First-principles data

DFT (r2SCAN) predicts that the (010) surface plane of VWSi$_{4}$ (Cmmm) (7.8 Å film) has a DOS near E$_{F}$ (about ±0.2 eV) of 0.582 states/eV per atom.

DFT-LDA predicts that a freestanding sheet of paraguanajuatite (Bi$_{2}$Se$_{3}$) (3 layers) has an electron effective mass of 0.09 m0.

DFT (r2SCAN) gives the (100) surface plane of RuAl$_{2}$ (I4/mmm) (6.2 Å film) a surface formation energy of 2.68 J/m².

LAK predicts that a substitutional As impurity at the O site (next to 3 Cd and 1 Zn) in CdZn$_{2}$O$_{3}$ (P6$_{3}$mc) (1 in 18) (remark: doubtful: the moment doesn't fit the electron count, so bands are partly filled on this k-mesh) has a net spin magnetisation per cell of 1.11 μ_B and a maximum site-projected spin moment of 0.380 μ_B.

As measured, Nb (Im-3m) has a mean surface energy of 2.1 J/m² (high temperature, printed temperature unit doubtful). DFT-LDA predicts that the (111) surface plane of Nb (17.9 Å film) (remark: doubtful: it includes the strain energy of another functional's geometry) has a surface formation energy of 2.74 J/m².

DFT (PBE) gives a substitutional Cd dopant in bcc In (1 in 32) a cell parameter a of 3.806 Å, a mean dopant-site bond length (CN = 8) of 3.247 Å and a relative change in volume per atom of -0.464 %.

DFT (PBEsol) gives a neutral Hg vacancy in Mg2CdHgTe4 (P1) (32-atom cell) a maximum site-projected spin moment of 0.010 μ_B.

MACE-MPA-0 (machine-learned potential) gives a neutral O vacancy (next to 2 Hf) in Ba$_{2}$HfO$_{4}$ (I4/mmm) (35-atom cell, from the pure elements) a ΔE$_{f}$ of 5.94 eV.

DFT-LDA predicts that the (100) surface plane of Ni$_{2}$Al$_{5}$ (C2/m) (4.4 Å film) has a work function Φ of 4.27 eV.

SevenNet-0+D3(BJ) (machine-learned potential) gives a neutral Se-on-S antisite defect in HfSSe (P3m1) (27-atom cell, from the pure elements) a ΔE$_{f}$ of 0.52 eV.

DFT-LDA gives Cu$_{4}$BiAs$_{2}$PS$_{4}$ (Pm) a DOS near E$_{F}$ (about ±0.4 eV) of 0.141 states/eV per atom.

PBEsol+D3(BJ) predicts that the (110) surface plane of chalcopyrite MgSnAs$_{2}$ (8.7 Å film) has an IP of 5.15 eV.

DFT (PBEsol) predicts that KLiNb2O6 (R3) (remark: doubtful) has a directionally averaged hole effective mass (harmonic mean) of 2.402 m0.

PBE0@PBE gives SnSiO$_{4}$ (Cmmm) a calculated minimum direct band gap of 5.151 eV.

PBE+D3 predicts that a freestanding sheet of Sb$_{2}$S$_{3}$ (R$\bar{3}$m) (1 layer) has an electron affinity (EA) of 4.90 eV.

PBE0 predicts that layered lithium cobalt oxide (R-3m) (under +2% of biaxial strain in the (0001) plane) has a calculated maximum bandgap in the neighbourhood of the Fermi energy of 4.819 eV and a calculated HOMO-LUMO energy gap ΔE$_{HL}$ of 4.819 eV.